According to HSE06-D3(BJ)//r2SCAN+rVV10 with a ωB97M-V cluster correction, the reaction O-H* + InEt3 → O-InEt2* + C2H6 (first ligand exchange) on α-cristobalite SiO₂(101) slab with 4.9 single Si–OH groups per square nanometer of surface (cell area 1.63 nm²) (remark: r2SCAN+rVV10 missed its lab check on barriers) has an activation energy from the adsorbed state of 0.70 eV, an E(TS) − E(separated reactants) of -0.38 eV, a backward activation energy from the adsorbed product complex of 2.02 eV and an effective barrier with desorption included (largest climb from any state to a later one along the reaction path) of 0.70 eV.